Computed values

Ca₃Ni₆PtB₂ (calcium nickel platinum boride) (space group R-3m, rhombohedral) was studied in r2SCAN, where its R at λ = 450 nm equals 50 %, its R at λ = 550 nm equals 54 %, its R at λ = 633 nm equals 58 % and its R at λ = 650 nm equals 60 %.
the Y-Zn-Al compound Y₃Zn₃Al (space group C2/m, monoclinic) was studied in r2SCAN, where its R at λ = 450 nm equals 43 %, its R at λ = 550 nm equals 51 %, its R at λ = 633 nm equals 57 % and its R at λ = 650 nm equals 59 %.
RhAuBi4 (space group P4/mmm) was studied in r2SCAN+rVV10, where its R at λ = 450 nm equals 62 %, its R at λ = 550 nm equals 57 %, its R at λ = 633 nm equals 61 % and its R at λ = 650 nm equals 60 %.
Sc2Rh4Ir2B (space group I4/mmm) was studied in r2SCAN, where its R at λ = 450 nm equals 56 %, its R at λ = 550 nm equals 47 %, its R at λ = 633 nm equals 48 % and its R at λ = 650 nm equals 51 %.
the Mg-Hf-Ir compound MgHf₂Ir₂ (space group P4/mbm, tetragonal) was studied in r2SCAN, where its R at λ = 450 nm equals 46 %, its R at λ = 550 nm equals 43 %, its R at λ = 633 nm equals 44 % and its R at λ = 650 nm equals 44 %.
Within r2SCAN, the Ca-Mg-Au-Al compound CaMgAu₂Al₂ (space group P-3m1, trigonal) is found to have a R at λ = 450 nm of 49 %, a R at λ = 550 nm of 57 %, a R at λ = 633 nm of 64 % and a R at λ = 650 nm of 66 %.
Within r2SCAN, Ni₃Co₃Se₈ (nickel cobalt selenide) (space group R-3m, rhombohedral) is found to have a R at λ = 450 nm of 49 %, a R at λ = 550 nm of 53 %, a R at λ = 633 nm of 52 % and a R at λ = 650 nm of 52 %.
Within r2SCAN, Ti3AlC (space group Pm-3m) is found to have a R at λ = 450 nm of 56 %, a R at λ = 550 nm of 55 %, a R at λ = 633 nm of 49 % and a R at λ = 650 nm of 48 %.
the Pd-In compound PdIn₆ (space group P4/mmm, tetragonal) was studied in r2SCAN, where its R at λ = 450 nm equals 86 %, its R at λ = 550 nm equals 86 %, its R at λ = 633 nm equals 86 % and its R at λ = 650 nm equals 87 %.
C54 titanium digermanide was studied in r2SCAN, where its R at λ = 450 nm equals 56 %, its R at λ = 550 nm equals 52 %, its R at λ = 633 nm equals 52 % and its R at λ = 650 nm equals 52 %.
Within r2SCAN, CoAl6 (space group Cmcm) is found to have a R at λ = 450 nm of 64 %, a R at λ = 550 nm of 69 %, a R at λ = 633 nm of 71 % and a R at λ = 650 nm of 71 %.
Within r2SCAN, TaRh2 (space group Pnma) is found to have a R at λ = 450 nm of 52 %, a R at λ = 550 nm of 51 %, a R at λ = 633 nm of 52 % and a R at λ = 650 nm of 52 %.
the Rh-Cu-Zn compound Rh₄CuZn₅ (space group P4/mmm, tetragonal) was studied in r2SCAN, where its R at λ = 450 nm equals 56 %, its R at λ = 550 nm equals 54 %, its R at λ = 633 nm equals 55 % and its R at λ = 650 nm equals 55 %.
Within r2SCAN, the Zr-Ni-Ir compound ZrNiIr₂ (space group P4/mmm, tetragonal) is found to have a R at λ = 450 nm of 61 %, a R at λ = 550 nm of 53 %, a R at λ = 633 nm of 53 % and a R at λ = 650 nm of 53 %.
Within r2SCAN, LaZn3Ga4 (space group P4/mmm) is found to have a R at λ = 450 nm of 65 %, a R at λ = 550 nm of 62 %, a R at λ = 633 nm of 61 % and a R at λ = 650 nm of 61 %.
Tl₄PbCdO₈ (thallium lead cadmium oxide) (space group R3m, rhombohedral) was studied in r2SCAN, where its R at λ = 450 nm equals 18 %, its R at λ = 550 nm equals 10 %, its R at λ = 633 nm equals 6 % and its R at λ = 650 nm equals 6 %.
Within r2SCAN, Y₂Pt₆Ge (yttrium platinum germanide) (space group P-3m1, trigonal) is found to have a R at λ = 450 nm of 54 %, a R at λ = 550 nm of 51 %, a R at λ = 633 nm of 54 % and a R at λ = 650 nm of 54 %.
MgZr2Nb (space group C2/m) was studied in r2SCAN, where its R at λ = 450 nm equals 57 %, its R at λ = 550 nm equals 63 %, its R at λ = 633 nm equals 64 % and its R at λ = 650 nm equals 63 %.
Sr3AuGa3Ge2 (space group P-62m) was studied in r2SCAN, where its R at λ = 450 nm equals 52 %, its R at λ = 550 nm equals 63 %, its R at λ = 633 nm equals 64 % and its R at λ = 650 nm equals 63 %.
Within r2SCAN, the Mg-In-Al compound MgIn₂Al (space group I-4m2, tetragonal) is found to have a R at λ = 450 nm of 90 %, a R at λ = 550 nm of 90 %, a R at λ = 633 nm of 90 % and a R at λ = 650 nm of 90 %.
Within r2SCAN, Sr₂Al₇Ge (strontium aluminum germanide) (space group P4mm, tetragonal) is found to have a R at λ = 450 nm of 60 %, a R at λ = 550 nm of 61 %, a R at λ = 633 nm of 57 % and a R at λ = 650 nm of 57 %.
Within r2SCAN, Ta3Nb4Pd (space group Pmmm) is found to have a R at λ = 450 nm of 53 %, a R at λ = 550 nm of 62 %, a R at λ = 633 nm of 63 % and a R at λ = 650 nm of 64 %.
Within r2SCAN, the Th-Ga compound ThGa₂ (space group P6/mmm, hexagonal) is found to have a R at λ = 450 nm of 49 %, a R at λ = 550 nm of 54 %, a R at λ = 633 nm of 56 % and a R at λ = 650 nm of 57 %.
ZrTiCS (space group P-6m2, hexagonal) was studied in r2SCAN, where its R at λ = 450 nm equals 32 %, its R at λ = 550 nm equals 44 %, its R at λ = 633 nm equals 47 % and its R at λ = 650 nm equals 48 %.